First-principles data

Formula; Case; Method; Remark; Result
free-standing (101) slab of polar orthorhombic (Pca21) HfO2 with 8 cation layers; polar axis along c, 1 H2O adsorbed on each surface and 1 H⁺ transferred from the positive to the negative surface per 36 Å² cell; r2SCAN on r2SCAN+rVV10 geometries; not checked against measurements; "surface energy (mean of both faces, relative to the crystal and free H2O at 0 K) 0.93 J m-2; energy with respect to the bulk monoclinic (P21/c) phase and isolated H2O at 0 K 325.4 meV per cation; parent-crystal ΔE vs. bulk monoclinic (P21/c) 61.7 meV per cation; ΔE_ads per cell for H2O on the clean film (negative for exothermic adsorption) -5.314 eV"
isolated slab with 8 metal-atom layers built from bulk P42/nmc ZrO2 in the (110) orientation; indexed with a = 3.6 Å, b = 3.6 Å, c = 5.2 Å, coverage of 2 H2O per 26 Å² on each surface; r2SCAN+rVV10; this method missed its lab check; "surface energy (mean of both faces, relative to the crystal and free H2O at 0 K) -0.23 J m-2; energy of adsorption on the initially bare film, per H2O (negative when energetically favoured) -1.872 eV"
free-standing (101)-cut membrane of rutile-structured SnO2 (P42/mnm) comprising 6 cationic layers; biaxial strain ε = +2%, bare surfaces; PBEsol on r2SCAN+rVV10 geometries; not checked against measurements; "surface energy (mean of both faces, relative to the equally strained crystal) 1.60 J m-2; energy relative to the bulk rutile (P42/mnm) phase without strain 485.5 meV per cation; energy of the equally strained crystal that it was cut from relative to the bulk rutile (P42/mnm) phase without strain 14.4 meV per cation; magnitude of the vacuum-level step across the film 0.00 eV"
a free-standing (-111) film of 5 cation layers cut from monoclinic (P21/c) Hf0.5Zr0.5O2; Hf and Zr in alternate planes, with 4 HF taken up on each face per 44 Å² cell; r2SCAN+rVV10; not checked against measurements; "surface energy (mean of both faces, relative to the crystal and free HF at 0 K) -1.07 J m-2; energy with respect to the bulk monoclinic (P21/c) phase and isolated HF at 0 K -293.2 meV per cation; energy of adsorption on the initially bare film, per HF (negative when energetically favoured) -1.713 eV"